Ge on Si's site next to a vacancy of Si in diamond cubic Si (Fd-3m) (charge +2, atom: Si with 3 Si at 2.35 to 2.38 Å and 1 Ge at 2.41 Å, 2.4 Å from the defect) was studied in r²SCAN ΔSCF (remark: such values missed their lab check; one k-point can split like atoms by about 0.3 eV; the frozen core may make Si's shifts 10 to 20% too large), where its Si 2p BE shift due to initial-state effects, relative to the perfect lattice equals 0.61 eV.
Within PBEsol ΔSCF on HSE06 geometries, a Si atom (bonded to 3 O at 1.69 to 1.78 Å; 1.5 Å from the defect's centre; 2.1 Å into the amorphous SiO2 from the interface) at an O vacancy (charge -1; spin moment 1 μB; 3.1 Å into the amorphous SiO2 from the interface) in a stack of amorphous HfO2 film on amorphous SiO2 (remark: atoms' shifts narrowly missed their lab check; one small model of the interface; the frozen core made Si's shifts 12% too large in test molecules; not converged with the cell's size) is found to have an initial-state Si 2p CLS vs. the mean line of the defect-free a-SiO2 interior of -1.01 eV.
Within PBEsol ΔSCF on HSE06 geometries, a Si atom (bonded to 4 C at 1.81 to 1.92 Å; bonded to the added C; 3.0 Å into the 4H-SiC from the interface at the Si face (0001) of 4H-SiC) at interstitial C (charge -1; spin moment 1 μB; 3.1 Å into the 4H-SiC from the interface at the Si face (0001) of 4H-SiC) in a stack of SiO2/4H-SiC (polar faces) (remark: atoms' shifts narrowly missed their lab check; one small model of the interface; the frozen core made Si's shifts 12% too large in test molecules) is found to have a Si 2p initial-state shift with respect to the average binding energy in the interior of the 4H-SiC without the defect of -0.39 eV and a final-state contribution to the Si 2p core-level shift relative to the mean line inside defect-free 4H-SiC of -0.09 eV.
A Si atom (bonded to 1 H at 1.49 Å, 2 O at 1.62 to 1.63 Å and 1 Si at 2.37 Å; bonded to the added H; 0.1 Å into the Si from the Si/SiO2 interface at the channel's upper face) at interstitial H (charge 0; spin moment 1 μB; 0.2 Å into the Si from the Si/SiO2 interface at the channel's upper face) in a stack of film of HfO2 on SiO2-covered Si(001) was studied in PBEsol ΔSCF on HSE06 geometries (remark: atoms' shifts narrowly missed their lab check; one small model of the interface; the frozen core made Si's shifts 12% too large in test molecules), where its initial-state term of ΔEB(Si 2p) relative to the same atom in the defect-free model equals -0.27 eV and its final-state contribution to the Si 2p core-level shift relative to the same atom without the defect equals 0.22 eV.